[PBEsol+DMFT] Mn-Pt-Co compound Mn2Pt5Co (space group P3m1, #156): largest paramagnetic-state d-shell local moment at long times = 3.855 μ_B, largest instantaneous d-electron local moment = 3.971 μ_B
[PBEsol+DMFT] MnCo3 (space group P-6m2): largest paramagnetic-state d-shell local moment at long times = 0.545 μ_B, largest instantaneous d-electron local moment = 2.110 μ_B, mass enhancement m*/m = 1.727
[PBEsol+DMFT] tantalum cobalt silicide (TaCoSi) (space group Cmcm, #63): largest paramagnetic-state d-shell local moment at long times = 0.117 μ_B, largest instantaneous d-electron local moment = 1.386 μ_B, mass enhancement m*/m = 1.180
[PBEsol+DMFT] Ir-Co-Ni compound IrCo3Ni (space group Imm2, #44), biaxially strained by -2% in the (010) plane: largest paramagnetic-state d-shell local moment at long times = 0.778 μ_B, largest instantaneous d-electron local moment = 1.608 μ_B, mass enhancement m*/m = 1.893